{"compound": "AgAuCdGeTe4", "space_group": "I-4, tetragonal", "method": "GGA-PBEsol", "volume per atom [A^3/atom]": 31}
{"compound": "Cs2PuBr5Cl", "space_group": "Cm, monoclinic", "method": "GGA-PBEsol", "volume per atom [A^3/atom]": 35}
{"compound": "In3Ga2P2Bi3", "space_group": "C2, monoclinic", "method": "r²SCAN", "volume per atom [A^3/atom]": 30}
{"compound": "Ag3NbS2Te2", "space_group": "Cmm2, orthorhombic", "method": "r²SCAN", "volume per atom [A^3/atom]": 30}
{"compound": "ordered Zn0.6Hg0.4Te", "space_group": "R3m, rhombohedral", "method": "N12", "volume per atom [A^3/atom]": 31}
{"compound": "PdAu3", "space_group": "I4/mmm", "method": "OFR2", "volume per atom [A^3/atom]": 16}
{"compound": "BeCdSi2As4", "space_group": "I-4, tetragonal", "system": "ε_[001] = -2.25%, uniaxial", "method": "r²SCAN", "volume per atom [A^3/atom]": 21}
{"compound": "PtPd2", "space_group": "Cmcm, orthorhombic", "system": "ε_[001] = -3%, uniaxial", "method": "rev-vdW-DF2", "volume per atom [A^3/atom]": 15}